DFT results

With QSGW, we obtain for rocksaline MgWN$_2$ a computed band gap of 1.85 eV.
With SCAN0, we obtain for AgAlGeS$_4$ (I-4) (uniaxial strain ∥ [001]: +2%, transverse dimensions constant) a computed band gap of 4.11 eV.
With LDA, we obtain for Sr$_3$Ga$_3$Ge$_2$NbO$_{14}$ (P321) a computed band gap of 3.37 eV.
Calculations on CuAlOTe (P4/nmm) with PBEsol yield a computed band gap of 0.00 eV.
With r²SCAN+D3(BJ), we obtain for VSeS (Pm) a computed band gap of 0.00 eV.
Calculations on RhNi$_3$Cu$_4$ (I4/mmm) (at 20 GPa) with HSE06 yield a computed band gap of 0.00 eV.
With rMS-RPBEl, we obtain for MnNi6Ga (P4/mmm) (-2.4% uniaxial strain along [001], other dimensions held) a computed band gap of 0.00 eV.
With r²SCAN+D3(BJ), we obtain for HfVPt$_2$S$_8$ (P2/m) a computed band gap of 0.00 eV.
With PBEsol, we obtain for Zr3PdNi3P4 (Pm) (on the lattice of Zr3PdNi3As4) a computed band gap of 0.00 eV.
Calculations on C$_{12}$H$_{12}$O$_4$ (C2/m) (at 4.5 GPa) with LDA yield a computed band gap of 4.04 eV.
Calculations on NbW7 (P4/mmm) (at 4 GPa) with HISS+SOC yield a computed band gap of 0.00 eV.
With PBEsol+SOC, we obtain for LaCo$_2$Zn$_2$ (I4/mmm) a computed band gap of 0.00 eV.
Calculations on ReSn₃S₆Se₂ (Pm, No. 6) with rev-vdW-DF2 yield a computed band gap of 0.00 eV.
With HISS+SOC, we obtain for Zr$_2$Nb$_2$Ge$_3$ (C2/m) (+2.25% (001) biaxial strain, out-of-plane dimension fixed) a computed band gap of 0.00 eV.
With HSE06, we obtain for PtSCl2 (P-1) (+1.2% biaxial strain in the (100) plane) a computed band gap of 2.81 eV.
With HSE06, we obtain for TaNbSi$_3$C$_5$ (P3m1) (-1% uniaxial deformation along [1-100]) a computed band gap of 0.00 eV.
With SCAN, we obtain for Heusler MnCo2Si (Fm-3m) (+1.6% biaxial strain in the (001) plane, other dimensions held) a computed band gap of 0.00 eV. In the lab, unstrained MnCo2Si (full-Heusler, Fm-3m) shows a band gap of 0 eV (metallic, no gap).
Calculations on Sr$_2$HfPt$_4$Ga$_3$ (P-4m2) with PBEsol yield a computed band gap of 0.00 eV.
Calculations on Mg$_4$IrPtAl$_2$ (P-6m2) (+1% (0001) biaxial strain) with HSE06 yield a computed band gap of 0.00 eV.
With DD-PBE0, we obtain for Be2Sn2P3Sb (C2) a computed band gap of 0.80 eV.
With HSE06, we obtain for Ba$_2$UCdO$_6$ (Fm-3m) a computed band gap of 3.75 eV.
With HSE06, we obtain for GeO$_2$ (C2/m) a computed band gap of 5.59 eV. Experiment gives GeO2 (rutile, P42/mnm) a band gap of 4.68 eV.
With vdW-DF-cx, we obtain for Mg$_3$Pd$_4$Hg$_2$ (P-3m1) a computed band gap of 0.00 eV.
Calculations on C4H12I6O4Ta2 (P-1) (on the lattice of C4H12Br6O4Ta2) with HSE06+D3 yield a computed band gap of 2.31 eV.
With HISS, we obtain for Fe$_2$Co$_3$PdNi$_2$ (Cmmm) a computed band gap of 0.00 eV.
With HSE06, we obtain for alpha-Ta5Si3 (I4/mcm) a computed band gap of 0.00 eV. In the lab, Ta5Si3 (I4/mcm) shows a band gap of 0 eV (metallic, no gap).
Calculations on ordered Sn$_{1.25}$Si$_{0.75}$Pb (P3m1) (at 2 GPa) with LAK yield a computed band gap of 0.00 eV.
Calculations on Ir$_7$Co (I4/mmm) with LDA yield a computed band gap of 0.00 eV.
Calculations on Al$_6$Pb$_5$ (R-3c) with HSE06 yield a computed band gap of 0.00 eV.
Calculations on C8H8N18O8 (P-1) (-1% biaxial strain in the (001) plane) with HSE06+D3 yield a computed band gap of 2.96 eV.
With rMS-RPBEl, we obtain for CeSi (Pnma) a computed band gap of 0.00 eV. Experimentally, it has a band gap of 0 eV (FeB type, a metal, no gap).
With DD-r²SCANH, we obtain for SrSnTi$_2$O$_6$ (R3) (same cell size and shape as SrSnHf$_2$O$_6$) a computed band gap of 3.10 eV.